Calculated properties

r2SCAN molecular dynamics run on initially bare m-HfO₂(1̄11) in which O has been exchanged for S, 3.1 per nm², recoil ejection of S from the surface, outward normal impulse on an outermost sulfur atom bound to the surface via 2 hafnium neighbors, recoil energy 7.964 eV, one trajectory in a 1.31 nm² simulation cell at 0 K finished: height gained by the sulfur atom after 95.75 fs = 3.52 Å